{"formula": "reaction Ni(Me-amd)2* → Ni(Me-amd)* + Me-amd* on Al-terminated NiAl(100)", "case": "Me-amd: N,N'-dimethylacetamidinate", "xc": "rev-vdW-DF2", "remark": "this method missed its lab check", "activation energy from the adsorbed reactant [eV]": 0.22, "transition-state energy relative to the gas-phase reactant [eV]": -6.10}